Computed values

orthorhombic SrIn<sub>2</sub>O<sub>4</sub> (Pnma), neutral Sr vacancy, Sr-rich by DFT-r2SCAN → defect formation enthalpy ΔH<sub>f</sub> 8.51 eV
La5B2N6 (C2/m) by DFT-r2SCAN → theoretical electronic band gap 0.00 eV
rhombohedral Bi<sub>2</sub>NiTiO<sub>6</sub>(11-20) (R3), terminated by O over O and O, from the bulk band edges by r2SCAN+U → IP 5.95 eV
monoclinic C<sub>3</sub>H<sub>4</sub>KN<sub>7</sub>O(001) (P2<sub>1</sub>), terminated by H over HNO, from the bulk band edges by r2SCAN+rVV10 → IP 6.65 eV
orthorhombic Ca<sub>2</sub>TiO<sub>4</sub> (Pnma), neutral Ti vacancy, Ti-rich by DFT-r2SCAN → net magnetic moment change Δμ 0.0 μ_B
Y<sub>2</sub>O<sub>3</sub>, migration of the H interstitial, bixbyite, q=+1 by CCSD(T) embedded in RPA+ (remark: this method missed its lab check) → migration energy for three-dimensional diffusion 1.02 eV
orthorhombic GdLuO<sub>3</sub> (Pnma), neutral Gd vacancy, Gd-rich by DFT-r2SCAN (remark: Another defect let the crystal relax to a form that is 4 meV per atom lower, so the crystal is unstable at 0 K, and these numbers are for the undistorted form) → defect formation enthalpy ΔH<sub>f</sub> 11.77 eV
monoclinic HfZr<sub>2</sub>C<sub>3</sub>(131) (C2/m), terminated by HfZr<sub>2</sub>C<sub>3</sub> over HfZr<sub>2</sub>C<sub>3</sub> by DFT-r2SCAN → work function φ 4.08 eV